ordered RbCuSe0.5S0.5 in Amm2 by r²SCAN+rVV10 -> dNN(Cu–S) 2.14 Å, dNN(Cu–Se) 2.27 Å, dNN(Rb–S) 3.33 Å, dNN(Rb–Se) 3.40 Å
W2MoAl8 in C2/m by DFT-r2SCAN -> dNN(W–Al) 2.56 Å, dNN(Mo–Al) 2.63 Å, distance between nearest aluminum atoms 2.66 Å
C12H8ClN3OS in P-1 by r²SCAN+rVV10 -> dNN(H–N) 1.03 Å, dNN(C–H) 1.08 Å, dNN(C–N) 1.31 Å, distance between nearest carbon atoms 1.36 Å, dNN(C–O) 1.36 Å, dNN(C–S) 1.67 Å
WCrNi14 in P4/mmm by DFT-r2SCAN -> distance between nearest nickel atoms 2.47 Å, dNN(Cr–Ni) 2.50 Å, dNN(W–Ni) 2.50 Å
NaGaWO5 in C2/c by DFT-r2SCAN -> dNN(Ga–O) 1.82 Å, dNN(W–O) 1.89 Å, dNN(Na–O) 2.40 Å
RbY2AgS4 in Cmcm by r²SCAN+rVV10 -> dNN(Ag–S) 2.47 Å, dNN(Y–S) 2.74 Å, dNN(Rb–S) 3.14 Å
Sr2Ir3Zn2 in C2/m by DFT-r2SCAN -> distance between nearest iridium atoms 2.44 Å, dNN(Ir–Zn) 2.66 Å, dNN(Sr–Ir) 3.09 Å
Ti4Rh2N in Fd-3m by DFT-r2SCAN -> dNN(Ti–N) 2.14 Å, dNN(Ti–Rh) 2.54 Å
ZnIn4 in I4/m by DFT-r2SCAN -> dNN(Zn–In) 3.15 Å
Ni3FeS4 in P-43m by DFT-r2SCAN -> dNN(Fe–S) 2.18 Å, dNN(Ni–S) 2.21 Å
Ba2PuHfO6 in R-3 by r²SCAN+U -> dNN(Hf–O) 2.09 Å, dNN(Pu–O) 2.23 Å, dNN(Ba–O) 2.77 Å
PrHIBr in P-3m1 by r²SCAN+rVV10 -> dNN(Pr–H) 2.36 Å, dNN(Pr–Br) 3.04 Å, dNN(H–I) 3.21 Å
LiAcNpO5 in C2/c by r²SCAN+U -> dNN(Li–O) 1.97 Å, dNN(Np–O) 2.00 Å, dNN(Ac–O) 2.46 Å
Cu3NiSe4 in I-42m by DFT-r2SCAN -> dNN(Ni–Se) 2.30 Å, dNN(Cu–Se) 2.36 Å
CaRuIn4 in Cmcm by DFT-r2SCAN -> dNN(Ru–In) 2.67 Å, distance between nearest indium atoms 3.02 Å, dNN(Ca–In) 3.28 Å
Ce6Os2Pb in C2/m by DFT-r2SCAN -> dNN(Ce–Os) 2.45 Å, distance between nearest cerium atoms 2.74 Å, dNN(Ce–Pb) 3.36 Å
CaY3Ir in P21/m by DFT-r2SCAN -> dNN(Y–Ir) 2.86 Å, dNN(Ca–Y) 3.64 Å
La6Au3N in P21/c by DFT-r2SCAN -> dNN(La–N) 2.53 Å, dNN(La–Au) 3.03 Å
Co3Ni2Pt2 in C2/m by DFT-r2SCAN -> distance between nearest cobalt atoms 2.52 Å, distance between nearest nickel atoms 2.54 Å, dNN(Ni–Pt) 2.54 Å
Ca2CoF7 in Pnma by r²SCAN+U -> dNN(Co–F) 1.84 Å, dNN(Ca–F) 2.27 Å
Sc3PtN in Cmcm by DFT-r2SCAN -> dNN(Sc–N) 2.22 Å, dNN(Sc–Pt) 2.78 Å
Cs2U2TiS6 in C2/m by r²SCAN+rVV10 -> dNN(Ti–S) 2.55 Å, dNN(U–S) 2.73 Å, dNN(Cs–S) 3.45 Å
Sr2AgAu3In4 in P-4m2 by DFT-r2SCAN -> dNN(Au–In) 2.71 Å, dNN(Ag–In) 2.76 Å, dNN(Sr–Au) 3.55 Å
Ba3Ca2 in Cmcm by DFT-r2SCAN -> distance between nearest calcium atoms 4.18 Å, dNN(Ba–Ca) 4.22 Å
Ca3Pd4Sn4 in I-43m by DFT-r2SCAN -> dNN(Pd–Sn) 2.52 Å, dNN(Ca–Sn) 3.32 Å
Ti5Mo4Zn in P4/mmm by DFT-r2SCAN -> dNN(Ti–Mo) 2.66 Å, dNN(Ti–Zn) 2.78 Å
Ba2ScAlO5 in Cm by DFT-r2SCAN -> dNN(Al–O) 1.75 Å, dNN(Sc–O) 1.90 Å, dNN(Ba–O) 2.62 Å
Rb4CeO4 in P-1 by DFT-r2SCAN -> dNN(Ce–O) 2.11 Å, dNN(Rb–O) 2.81 Å
IrCuZn2 in I4/mmm by DFT-r2SCAN -> dNN(Cu–Zn) 2.60 Å, dNN(Ir–Zn) 2.60 Å
Mn(N2H5)Cl3·2H2O in P21/c by r²SCAN+U+rVV10 -> dNN(H–O) 0.98 Å, dNN(N–H) 1.03 Å, dNN(H–Cl) 2.15 Å, dNN(Mn–O) 2.17 Å
ordered AuAlSe0.5S1.5 in C2 by DFT-r2SCAN -> dNN(Al–S) 2.28 Å, dNN(Au–S) 2.34 Å, dNN(Al–Se) 2.36 Å
RbMg3CdSb3 in Pmm2 by r²SCAN+rVV10 -> dNN(Mg–Sb) 2.81 Å, dNN(Cd–Sb) 2.83 Å, dNN(Rb–Sb) 3.96 Å